First-principles data

At the GGA-PBE level, the neutral V_Nb defect (next to 3 C and 3 N) in trigonal WNb2CN2 (P3m1, trigonal) (24-atom host supercell, chemical potentials taken from the elemental phases) shows an E_form of 4.1 eV.

According to PBE+D3(BJ), the neutral V_Te defect (3-fold site) in rhombohedral Sb2SeTe2 (R3m, rhombohedral) (35-atom host supercell, chemical potentials taken from the elemental phases) has an E_form of 1.6 eV.

At the PET-OMat-S (machine-learned potential) level, a neutral As vacancy (site 5 of 5) in In5GaPAs5 (P3m1) (36-atom cell, from the pure elements) shows an E_form of 2.0 eV.

At the r²SCAN level, the neutral Ar_i defect in loellingite iron diarsenide (iron-rich, 24 atoms/cell) (remark: doubtful: it includes the strain energy of another functional's geometry) shows an E_form of 9.3 eV.

According to PET-OMat-S (machine-learned potential), a neutral Zn interstitial in CdZnSe2 (P3m1) (32-atom cell, from the pure elements) has an E_form of 1.7 eV.

At the GGA-PBE level, the neutral Ti_Cd defect in tetragonal Ti-Cd-Pb compound Ti2CdPb (I4/mmm, tetragonal) (32-atom host supercell, chemical potentials taken from the elemental phases) shows an E_form of 0.1 eV.

According to r²SCAN, the neutral N_P defect in cubic Al4N3P (P-43m, cubic) (64-atom host supercell, chemical potentials taken from the elemental phases) has an E_form of -3.5 eV.

According to GGA-PBE, the neutral V_Zr defect in hexagonal zirconium nitride (P63/mmc, hexagonal) (nitrogen-rich, 36 atoms/cell) (remark: doubtful: it includes the strain energy of another functional's geometry) has an E_form of 0.6 eV.

At the r2SCAN+rVV10 level, the neutral He_i defect in delta-molybdenum mononitride (P63mc, hexagonal) (nitrogen-rich, 32 atoms/cell) shows an E_form of 4.3 eV.

At the r²SCAN level, the neutral V_N defect (site 6 of 6) in trigonal In4GaAlN6 (indium gallium aluminum nitride) (P3m1, trigonal) (36-atom host supercell, chemical potentials taken from the elemental phases) (remark: doubtful: it includes the strain energy of another functional's geometry) shows an E_form of 1.7 eV.

According to r²SCAN, the neutral V_Sn defect (site 3 of 3) in trigonal ordered Sn0.375Ge0.625 (P3m1, trigonal) (tin-rich, 32 atoms/cell) (remark: doubtful: it includes the strain energy of another functional's geometry) has an E_form of 2.6 eV.

According to revPBE, the neutral V_Al defect in rhombohedral aluminum sulfide (R-3c, rhombohedral) (sulfur-rich, 30 atoms/cell) (remark: doubtful: it includes the strain energy of another functional's geometry) has an E_form of 3.0 eV.

According to PET-OMAD-S (machine-learned potential), a neutral Si-on-Sn antisite (next to 4 Sn) in Sn3Si (P-4m2) (32-atom cell, Sn-rich) has an E_form of -0.1 eV.

At the LDA level, the neutral V_Ge defect (next to 1 Ge and 3 Si) in trigonal Sn2SiGe3 (P3m1, trigonal) (24-atom host supercell, chemical potentials taken from the elemental phases) (remark: doubtful: it includes the strain energy of another functional's geometry) shows an E_form of 1.6 eV.

At the PBE+D3(BJ) level, the neutral V_H defect in orthorhombic HAlSe2 (Pnma, orthorhombic) (32-atom host supercell, chemical potentials taken from the elemental phases) (remark: doubtful: it includes the strain energy of another functional's geometry) shows an E_form of 0.9 eV.

According to r2SCAN+D3(BJ)-ATM, the neutral Sn_i defect in orthorhombic ordered Sn0.25Ge0.75 (Pmn21, orthorhombic) (tin-rich, 32 atoms/cell) has an E_form of 2.9 eV.

According to GGA-PBEsol, the neutral V_Li defect (site 2 of 2) in rhombohedral Li2TaNbO6 (lithium tantalum niobium oxide) (R3, rhombohedral) (40-atom host supercell, chemical potentials taken from the elemental phases) (remark: doubtful: it includes the strain energy of another functional's geometry) has an E_form of 5.2 eV.

At the r2SCAN+rVV10 level, the neutral Mo_Se defect (site 3 of 7) in monoclinic MoW3Se7Te (Cm, monoclinic) (24-atom host supercell, chemical potentials taken from the elemental phases) (remark: doubtful: it includes the strain energy of another functional's geometry) shows an E_form of 5.1 eV.

According to GGA-PBEsol, the neutral V_C defect (site 2 of 2) in hexagonal tantalum carbide (P63mc, hexagonal) (tantalum-rich, 32 atoms/cell) has an E_form of 1.4 eV.

According to SevenNet-l3i5 (machine-learned potential), a neutral O interstitial in TaNbC (P3m1) (27-atom cell, from the pure elements) has an E_form of -2.6 eV.

According to GGA-PBE, the neutral V_Bi defect in beta-potassium bismuth sulfide (28-atom host supercell, chemical potentials taken from the elemental phases) has an E_form of 4.7 eV.

According to LDA, the neutral V_W defect in hexagonal NbWSe4 (niobium tungsten selenide) (P-6m2, hexagonal) (24-atom host supercell, chemical potentials taken from the elemental phases) (remark: doubtful: it includes the strain energy of another functional's geometry) has an E_form of 4.7 eV.

At the GGA-PBEsol level, the neutral V_Zr defect in tetragonal ZrHfCN (P4/mmm, tetragonal) (32-atom host supercell, chemical potentials taken from the elemental phases) shows an E_form of 5.4 eV.

According to MACE-MPA-0 (machine-learned potential), the neutral Se_Hg defect in orthorhombic CdHgBe3Se5 (cadmium mercury beryllium selenide) (Imm2, orthorhombic) (50-atom host supercell, chemical potentials taken from the elemental phases) has an E_form of 1.3 eV.

According to r2SCAN+D3(BJ), the neutral V_Bi defect (site 2 of 2) in kochkarite (Bi4PbTe7) (36-atom host supercell, chemical potentials taken from the elemental phases) (remark: doubtful: it includes the strain energy of another functional's geometry) has an E_form of 2.8 eV.

According to PBE+D3(BJ), the neutral V_S defect in niningerite (magnesium sulfide) (magnesium-rich, 32 atoms/cell) (remark: doubtful: it includes the strain energy of another functional's geometry) has an E_form of 1.5 eV.

At the GGA-PBE level, the neutral V_Bi defect in tetragonal BiSc2InN4 (bismuth scandium indium nitride) (P4/mmm, tetragonal) (32-atom host supercell, chemical potentials taken from the elemental phases) (remark: doubtful: it includes the strain energy of another functional's geometry) shows an E_form of -0.8 eV.

At the WC level, the neutral V_Co defect in rhombohedral Co-Cu compound CoCu5 (R-3m, rhombohedral) (copper-rich, 24 atoms/cell) (remark: doubtful: it includes the strain energy of another functional's geometry) shows an E_form of 3.5 eV.

At the MACE-MPA-0 (machine-learned potential) level, a neutral Au vacancy (site 3 of 3) in Au5CuSn6 (P-3m1) (36-atom cell, from the pure elements) shows an E_form of 0.5 eV.

At the MACE-MPA-0 (machine-learned potential) level, the neutral V_N defect in trigonal calcium nitride hydride (P-3m1, trigonal) (36-atom host supercell, chemical potentials taken from the elemental phases) shows an E_form of 2.4 eV.

At the LDA level, the neutral V_N defect (next to 2 Ge and 2 Si) in orthorhombic Ge2SiN4 (Imma, orthorhombic) (28-atom host supercell, chemical potentials taken from the elemental phases) (remark: doubtful: it includes the strain energy of another functional's geometry) shows an E_form of 3.6 eV.

At the GGA-PBE level, the neutral Bi_Cu defect in hexagonal Cu-Sn-Bi compound Cu2SnBi (P-6m2, hexagonal) (32-atom host supercell, chemical potentials taken from the elemental phases) (remark: doubtful: it includes the strain energy of another functional's geometry) shows an E_form of 2.3 eV.